Simulation summary

crystal  space group  functional  remark  formation energy [eV/atom]
Pb2MgSnS4  Pmm2  r²SCAN  -  -0.81
BaCu2  P6/mmm  optB88-vdW  -  -0.15
BeZn3S3Se  R3m  LDA  doubtful: it includes the strain energy of another functional's geometry  -0.88
cubic CuY<sub>3</sub>N  Pm-3m, #221  HSE  -  -0.69